RuH(PF₃)₄_ads → RuH(PF₃)₃_ads + PF₃_ads step on the Ru/Si-terminated surface of CsCl-type RuSi(110)
functional: r2SCAN+rVV10//rev-vdW-DF2
remark: the same calculation in rev-vdW-DF2 missed its lab check; no saddle was found on the path
forward barrier on the proposed reaction coordinate, measured from the adsorbed reactant: 0.27 eV

elementary step O₂* → 2O* on Ru(0001) in the presence of 2.9 C₂H₅* per nm², 1.02 nm² cell
functional: r2SCAN+rVV10//rev-vdW-DF2
remark: the same calculation in rev-vdW-DF2 missed its lab check on clean surfaces' barriers; an adsorbed state may be short-lived; it may split as it lands; the layer rearranges into a higher form than its reference, and a lower one may exist; the search may have missed a lower arrangement of the layer; no saddle, as the path falls straight to the products
forward barrier on the proposed reaction coordinate, measured from the adsorbed reactant: 0.32 eV

elementary step *AlH(N(CH₃)₃) → *AlH + *N(CH₃)₃ on the Al termination of RuAl(100)
functional: r2SCAN+rVV10//rev-vdW-DF2
remark: the same calculation in rev-vdW-DF2 missed its lab check; no saddle was found on the path
forward barrier on the proposed reaction coordinate, measured from the adsorbed reactant: 0.38 eV

MoO₂Br₂(a) → MoO₂Br(a) + Br(a) on the Mo(110) surface with a preadsorbed silicon density of 10.7 atoms/nm², 1.12 nm² cell
functional: RPBE//rev-vdW-DF2
remark: an adsorbed state may be short-lived; no saddle, as the path falls straight to the products; the top lies below the separated reactants or products
forward barrier on the proposed reaction coordinate, measured from the adsorbed reactant: -0.19 eV

reaction AlH(N(CH3)2)* → Al(N(CH3)2)* + H* on Al-terminated γ-TiAl(110)
functional: RPBE//rev-vdW-DF2
remark: no saddle, as the path falls straight to the products
forward barrier on the proposed reaction coordinate, measured from the adsorbed reactant: 0.40 eV

*BH₂Cl → *BHCl + *H over Rh(111)
functional: r2SCAN+rVV10//rev-vdW-DF2
remark: the same calculation in rev-vdW-DF2 missed its lab check; no saddle was found on the path; the slab's lower magnetic state isn't used; further bonds break past the saddle; the top lies below the separated reactants or products
forward barrier on the proposed reaction coordinate, measured from the adsorbed reactant: 0.01 eV
E_max of the proposed path vs. gas-phase reactant: -2.68 eV

fragmentation of adsorbed Al(C₂H₅)Cl into AlCl and C₂H₅ adspecies on Al-terminated Al₃Ta(110)
functional: optB88-vdW//rev-vdW-DF2
remark: the same calculation in rev-vdW-DF2 missed its lab check; no saddle, and the path may rise further; the top lies below the separated reactants or products
forward barrier on the proposed reaction coordinate, measured from the adsorbed reactant: 0.57 eV

*OOH → *OH + *O over Ir(111)
functional: rev-vdW-DF2
remark: this method missed its lab check; no saddle was found on the path
forward barrier on the proposed reaction coordinate, measured from the adsorbed reactant: 0.00 eV